{"compound": "HfZrNi8As4", "space_group": "Cmmm", "method": "MACE-MPA-0 (machine-learned potential)", "E_form [eV atom⁻¹]": -0.53}
{"compound": "ordered Ga0.5Al0.5N", "space_group": "Pmm2, #25", "method": "SOGGA11", "remark": "doubtful: it includes the strain energy of another functional's geometry", "E_form [eV atom⁻¹]": -0.84}
{"compound": "Mg2Sc2O5", "space_group": "P63/mmc, #194", "method": "PBEsol", "E_form [eV atom⁻¹]": -3.15}
{"compound": "Ba2ZnO3", "space_group": "P-3m1, #164", "method": "SevenNet-l3i5 (machine-learned potential)", "E_form [eV atom⁻¹]": -1.89}
{"compound": "Lu3Pb7", "space_group": "Cmmm, #65", "method": "MACE-MPA-0 (machine-learned potential)", "E_form [eV atom⁻¹]": -0.23}
{"compound": "AgFeS2", "space_group": "I-4, #82", "method": "HSE06", "E_form [eV atom⁻¹]": -0.48}
{"compound": "ordered RuSi1.5Ge0.5", "space_group": "Pn-3m, #224", "method": "MACE-MPA-0 (machine-learned potential)", "E_form [eV atom⁻¹]": -0.19}
{"compound": "Sb2Se2S", "space_group": "R3m, #160", "method": "rev-vdW-DF2", "E_form [eV atom⁻¹]": -0.29}
{"compound": "LiLuCl4", "space_group": "I41/a, #88", "method": "HSE06", "remark": "doubtful: it includes the strain energy of another functional's geometry", "E_form [eV atom⁻¹]": -2.19}
{"compound": "NaBaAgHfS4", "space_group": "I-4", "method": "SCAN+rVV10", "E_form [eV atom⁻¹]": -1.59}
{"compound": "SrPdF6", "space_group": "R-3m, #166", "method": "PET-MAD-S 1.6 (machine-learned potential)", "E_form [eV atom⁻¹]": -2.59}
{"compound": "Bi2O5", "space_group": "C2/c, #15", "method": "r2SCAN", "E_form [eV atom⁻¹]": -0.76}
{"compound": "Y3ScS4", "space_group": "Pm-3m", "method": "r2SCAN", "E_form [eV atom⁻¹]": -2.25}
{"compound": "BaSbO3", "space_group": "C2/m, #12", "method": "r2SCAN", "E_form [eV atom⁻¹]": -2.27}
{"compound": "Cs2NiF5", "space_group": "P4/mmm", "method": "rMS-RPBEl", "remark": "doubtful: it includes the strain energy of another functional's geometry", "E_form [eV atom⁻¹]": -2.20}
{"compound": "PbSn4Te5", "space_group": "I4/m", "method": "PBEsol", "E_form [eV atom⁻¹]": -0.31}